Calculated properties

tetragonal ordered Na0.5Li0.5Bi in P4/mmm by PET-OMAD => MLIP-predicted thermal pressure coefficient αK_T at 300 K 2.30 MPa/K